| crystal | system | theory | remark | result |
|---|---|---|---|---|
| the gas-phase dissociation HfCp2(NH2)2 → HfCp2(NH2) + NH2 | - | ωB97M-V//ωB97X-D3(BJ) | not checked against measurements | bond strength (BDE, 0 K) 3.75 eV |
| zinc-blende Ge₀.₅Si₀.₅ | Ta at the Si position, ordered model, q = +1, Ta relaxed off-site, interstitial–vacancy-like geometry, without phonon–carrier scattering | r2SCAN + T-matrix and Boltzmann transport | this method missed its lab check on dopants that give free carriers; the real, disordered material conducts heat much less well | lattice thermal conductivity at 300 K for a defect concentration of 1 × 10¹⁷ cm⁻³ 126 W m-1 K-1; lattice thermal conductivity (LTC) with 1 × 10^18 defects/cm^3 at T = 300 K 114 W m-1 K-1; κ_lat(300 K) at a defect concentration of 1×10¹⁹ cm⁻³ 71.1 W m-1 K-1; κ_latt(300 K) at a defect concentration of 1×10²⁰ cm⁻³ 27.6 W m-1 K-1 |
| electron-induced dipolar dissociation of gaseous AlF(NH₂)₂ into F⁻ and Al(NH₂)₂⁺ | - | r2SCAN-D4//ωB97X-D3(BJ) | not checked against measurements | thermochemical reaction threshold ΔE(0 K) 10.21 eV |
| Mo(PF₃)₄(a) → Mo(PF₃)₃(a) + PF₃(a) at the Si-terminated MoSi₂(112) surface, tetragonal polymorph | - | RPBE//rev-vdW-DF2 | this method puts whole depositions too far uphill; the surface itself rearranges | reaction energy with each species adsorbed separately -0.42 eV |